Calculated properties

Compound, Space group, Method, Computed minimum direct band gap [eV]
hexagonal Ga2Cu2Ca5As4S2, "P6_3mc, hexagonal", HSE06 hybrid DFT, 0.57